Calculated properties

Formula  Symmetry  Functional  Result
stranskiite (CuZn2As2O8)  -  DFT (r2SCAN)  mean on site force constant (Cu) 221 N/m; mean on site force constant (Zn) 151 N/m; mean on site force constant (As) 763 N/m; mean on site force constant (O) 271 N/m
Ag6SiF12  R-3, rhombohedral  DFT (r2SCAN)  mean on site force constant (Ag) 99 N/m; mean on site force constant (Si) 552 N/m; mean on site force constant (F) 107 N/m
HgLi2Br4  I-4, tetragonal  r2SCAN+rVV10  mean on site force constant (Li) 41 N/m; mean on site force constant (Hg) 79 N/m; mean on site force constant (Br) 58 N/m
epsilon-ferric oxide  -  r2SCAN+U  mean on site force constant (Fe) 266 N/m; mean on site force constant (O) 205 N/m
BaMn2P4O14  P-1, triclinic  r2SCAN+U  mean on site force constant (Ba) 80 N/m; mean on site force constant (Mn) 328 N/m; mean on site force constant (P) 997 N/m; mean on site force constant (O) 359 N/m
BaNpO4(OH)·H2O  P-1, triclinic  DFT (r2SCAN)  mean on site force constant (Ba) 94 N/m; mean on site force constant (Np) 883 N/m; mean on site force constant (O) 271 N/m; mean on site force constant (H) 266 N/m
RbVF4·2H2O  C2/c  r2SCAN+U  mean on site force constant (Rb) 32 N/m; mean on site force constant (V) 412 N/m; mean on site force constant (O) 563 N/m; mean on site force constant (H) 245 N/m; mean on site force constant (F) 109 N/m
FeAsP  Pmn2_1, orthorhombic  DFT (r2SCAN)  mean on site force constant (Fe) 293 N/m; mean on site force constant (As) 217 N/m; mean on site force constant (P) 230 N/m